With r²SCAN+rVV10, we obtain for one Bi atom on an unsupported 1H-MoS$_{2}$ monolayer in which a single Mo is replaced with Nb (at its adsorption site) (remark: this method missed its lab check) an absolute out-of-plane displacement from the sheet mid-plane of 4.06 Å.